Calculated properties

Within PBEsol, model 149515 of the silicon (001) surface with an extra 1 B, 4 P and 1 H is found to have a total energy change from the initial state of 0.42 eV.

HfO2: the (−111) surface of monoclinic HfO2 with 3 F, 1 O and 2 H added, structure f59f0e was studied in r2SCAN, where its total energy change from the initial state equals -1.29 eV.